{"formula": "infinite-layer CuCaO2", "xc": "DFT-HSE06", "computed min. direct gap [eV]": 3.08, "mass density [g/cm³]": 4.79, "decomposition energy ΔE_d (compound minus competing phases) [meV atom⁻¹]": 15}
{"formula": "Ti5SiSb3", "sg": "Pnma", "case": "interstitial O", "xc": "DFT-r2SCAN", "O–host binding energy for a single guest atom [eV]": 2.83, "volume change on inserting one O atom [Å^3]": 8.6, "difference in total cell magnetic moment (with minus without one interstitial O atom) [Bohr magnetons]": -0.59}
{"formula": "AlGa2ScO6", "sg": "Pna2_1", "xc": "PBE0", "computed min. direct gap [eV]": 6.34, "computed E_g^SOC [eV]": 6.34, "mass density [g/cm³]": 4.83}
{"formula": "Mn8Ge", "sg": "I4/mmm", "xc": "DFT-r2SCAN", "remark": "the magnetic order is undecided", "net spin moment [Bohr magnetons per atom]": 0.0}